Calculated properties

Formula  Symmetry  System  Functional  Remark  Nuclear quadrupole coupling constant of ¹¹B [MHz]
BN  F-43m  N on B's site, charge +1, spin 1/2, about C3v symmetry, nucleus: B with 4 N at 1.51 to 1.57 Å, 1.51 Å from the atom with the most spin, mean of 3 alike  DD-PBE0 on HSE06 geometries  the sign means little, as η is near 1  -0.31